formula  symmetry  functional  result
Bi1 Gd3 Mn1 O14 Ti3  R$\bar{3}$m  HSE06  calculated band gap 3.1 eV
Al3 Ge3 Y1 (0001)  R$\bar{3}$  r2SCAN  surface energy 0.9 J/m²